Simulation summary

With r2SCAN, we obtain for BiInSn6Te8 (P42/mmc) a formation energy of -0.25 eV/atom.